Computed values

(11-20) LiBiO3 surface (No. 167), 5.5 Å thin film by GGA-PBE -> average distance from each atom to its closest neighbor 1.999 angstrom, slab thickness between the outermost nuclei 4.738 angstrom, minimum interatomic distance 1.933 angstrom
(100) ordered PbS0.8Se0.2 surface (No. 12), 12.3 Å thin film by GGA-PBE -> average distance from each atom to its closest neighbor 2.798 angstrom, slab thickness between the outermost nuclei 10.92 angstrom, minimum interatomic distance 2.704 angstrom
(11-20) SnPbSi6 surface (No. 160), 4.1 Å thin film by GGA-PBE -> average distance from each atom to its closest neighbor 2.464 angstrom, slab thickness between the outermost nuclei 2.538 angstrom, minimum interatomic distance 2.344 angstrom
(001) rutile-type RuO2 surface, 7.7 Å thin film by GGA-PBEsol -> average distance from each atom to its closest neighbor 1.881 angstrom, slab thickness between the outermost nuclei 6.016 angstrom, minimum interatomic distance 1.827 angstrom
(010) Cd5HgSe3Te3 surface (No. 8), 20.0 Å thin film by GGA-PBEsol -> average distance from each atom to its closest neighbor 2.657 angstrom, slab thickness between the outermost nuclei 18.58 angstrom, minimum interatomic distance 2.573 angstrom
(11-20) MgInAlO4 surface (No. 160), 6.6 Å thin film by GGA-PBEsol -> average distance from each atom to its closest neighbor 1.907 angstrom, slab thickness between the outermost nuclei 5.255 angstrom, minimum interatomic distance 1.778 angstrom
(100) NiAl5 surface (No. 65), 3.9 Å thin film by GGA-PBE -> average distance from each atom to its closest neighbor 2.539 angstrom, slab thickness between the outermost nuclei 2.902 angstrom, minimum interatomic distance 2.421 angstrom
(10-10) 2H-GaAs surface, 13.8 Å thin film by GGA-PBEsol -> average distance from each atom to its closest neighbor 2.438 angstrom, slab thickness between the outermost nuclei 12.11 angstrom, minimum interatomic distance 2.376 angstrom